DFT results

[r²SCAN] YNbO4 in P21/c, monoclinic, (001)-plane biaxial strain: -1.2%: maximum distance from Y to its first-shell neighbors = 2.337 Å, strain perpendicular to the (001) plane = 0.976 %
[GGA-PBE] YAl3O6 in C2/m, -0.75% biaxial strain in the (001) plane: maximum distance from Y to its first-shell neighbors = 2.373 Å, strain perpendicular to the (001) plane = 0.521 %